Simulation summary

- TiSi2 (Strukturbericht C54), (131) twin boundary, P on Si site, substituting on the most open Si site, one solute atom per 0.73 nm², with a the shortest axis and c the longest: r2SCAN meta-GGA (remark: not checked against measurements) solute binding energy relative to a substitutional site in bulk TiSi2, negative if bound 0.16 eV